compound  symmetry  theory  unit-cell edge length a [angstrom]  lattice parameter c [angstrom]  measured
intermetallic PdPb$_2$  I4/mcm  DFT-PBE  7.013  5.950  a = 6.84, c = 5.82 Å (CuAl2 type (C16))